DFT results

Within r2SCAN meta-GGA, BaSr2(PO4)2 (R-3m) is found to have a mean on site force constant (Ba) of 133 N/m, a mean on site force constant (Sr) of 93 N/m, a mean on site force constant (P) of 999 N/m and a mean on site force constant (O) of 310 N/m.
Within HSE06+SOC, orthorhombic MgP2 (Cmce, orthorhombic) is found to have a undoped carriers of each sign (900 K) of 9.4e+15 per cm³.